First-principles data

compound, system, method, remark, E_a along the proposed path (from the adsorbed reactant) [eV]
the reaction Al(Me-amd)(CH3)* → Al(Me-amd)* + CH3* on Rh(111), "Me-amd: N,N'-dimethylacetamidinate", optB88-vdW//rev-vdW-DF2, "the same calculation in rev-vdW-DF2 missed its lab check; no saddle, as the path falls straight to the products", 0.67